{"compound": "RaGeF6", "space_group": "R-3", "method": "HSE", "theoretical band gap Eg [eV]": 8.52}
{"compound": "Bi2Ca2Sr2S", "space_group": "I4/mmm, no. 139", "method": "HSE", "theoretical band gap Eg [eV]": 1.25}
{"compound": "Be2(BO3)(OH)", "space_group": "Pbca", "method": "HSE", "theoretical band gap Eg [eV]": 7.78}
{"compound": "CdS2O7", "space_group": "P21/c", "method": "r²SCAN", "theoretical band gap Eg [eV]": 5.05}